Computed values

Experiment gives Sr2Fe2O5 (Pnma) an ordered moment of 4.5 μB (for Fe, 77 K). At the r²SCAN+U level, the strontium iron oxide Sr₂Fe₂O₅ (space group #123) shows a maximum local moment m_max of 3.71 μB, a magnetisation μ0M of 0.00 T and a magnetic energy difference ΔE = E_other − EFM (lowest-energy other order) of -316.3 meV per magnetic atom.
According to r2SCAN meta-GGA, the manganese molybdenum nitride MnMoN (space group #109) has a maximum local moment m_max of 3.24 μB, a magnetisation μ0M of 0.00 T, a magnitude of the spin polarisation P at the Fermi energy of 0.0 % and a magnetic energy difference ΔE = E_other − EFM (lowest-energy other order) of -242 meV per magnetic atom.